compound  space group  system  method  result
SnZnSe2  R3m  at 1 GPa  r2SCAN+D3(BJ)  a-axis length 3.941 angstrom; length of lattice vector c 23.40 angstrom; ρ 5.412 g/cc; average distance from each atom to its closest neighbor 2.535 angstrom; smallest first-neighbour distance of zinc 2.369 angstrom; distance from Zn to its farthest first-shell neighbor 2.369 angstrom
TaVGa  Imma  -0.5% biaxial strain in the (100) plane  DFT (r2SCAN)  a-axis length 4.967 angstrom; unit-cell parameter b 5.024 angstrom; length of lattice vector c 7.218 angstrom; ρ 11.12 g/cc; average distance from each atom to its closest neighbor 2.640 angstrom; smallest first-neighbour distance of vanadium 2.483 angstrom